| formula | symmetry | system | functional | distance from Ag to its nearest atom (at the core) [Å] | Löwdin charge of Ag (at the core) [e] | distance of its best site from the core's centre [Å] | excess Voronoi volume of its best site in the clean core [%] |
|---|---|---|---|---|---|---|---|
| Ru (ruthenium) | P6₃/mmc, #194 | Ag substituting for Ru at an ⟨a⟩-type edge dislocation on the prismatic plane, b = 1/3⟨11-20⟩, line direction [0001], slip plane (11̄00), one defect per 8.5 Å of dislocation line | PBEsol | 2.67 | 0.47 | 1.6 | 21.2 |
| Pd (palladium) | Fm3̄m, #225 | substitutional Ag on the Pd site at the 1/2⟨110⟩ edge dislocation, 1/2⟨110⟩(111) slip system, dislocation line along ⟨112⟩, one defect every 9.5 Å along the dislocation | PBEsol | 2.68 | 0.41 | 5.1 | 6.5 |